SnBaLi$_{2}$(011) surface (Pmmn) | r2SCAN meta-GGA | surface energy 0.5 J/m²
Mn2Fe3Ga (P-3m1) | r2SCAN meta-GGA | mass per unit volume 7.88 g/cm^3 | energy relative to competing phases 175 meV/atom | cohesive energy (E$_{coh}$) 3.81 eV per atom | Fermi-level density of states 0.75 per eV per atom
SrO$_{2}$ (Immm) | AFQMC on cohesion (with the RPA's size correction) | AFQMC cohesive energy 4.48 eV per atom | relative correlation contribution to the cohesive energy 46 %
MoW$_{2}$MgN$_{6}$ (Cmcm) | r2SCAN meta-GGA (remark: the magnetic order is undecided) | magnetic moment per atom 0.1 μ_B/atom
Zn$_{2}$RuRe$_{2}$P$_{3}$ (P3m1) | r2SCAN+rVV10 | V/N 15 Å^3/atom
GeV$_{2}$O$_{7}$ (P2$_{1}$/c) | r2SCAN+rVV10 | calculated min. direct gap 1.70 eV
Ni$_{2}$FeO$_{5}$B (Cmcm) | r2SCAN+U | largest atomic magnetic moment 3.96 Bohr magnetons | magnetisation μ$_{0M}$ 0.00 T | energy of the lowest non-ferromagnetic order relative to the ferromagnetic state -68.9 meV per magnetic atom
NbRuBa$_{2}$O$_{6}$ (I4$_{1}$/amd) | r2SCAN meta-GGA | magnetic moment per atom 0.1 μ_B/atom
VNb$_{2}$N$_{3}$ (P6$_{3}$/mmc), double counting: following, bands: r2scan, kelvin: 600 | r2SCAN+DMFT at 600 K, paramagnetic | E$_{g}$ (DMFT, paramagnetic) 0.0 eV | largest PM-state long-lived site magnetic moment along one axis calculated with DMFT 1.38 Bohr magnetons | maximum DMFT instantaneous local moment √⟨m_z²⟩ 2.10 Bohr magnetons
BaMn4N3 (P4/mmm), (110) surface | r2SCAN meta-GGA (remark: perhaps lowered by a distortion) | surface energy 0.4 J/m²
SnFe$_{4}$Se$_{3}$S$_{2}$ (P1) | r2SCAN+rVV10 | mass per unit volume 4.80 g/cm^3 | energy relative to competing phases 24 meV/atom
Sn$_{5}$In$_{3}$Li$_{3}$(100) surface (P$\bar{4}$2m) | r2SCAN+rVV10 | surface energy 0.7 J/m²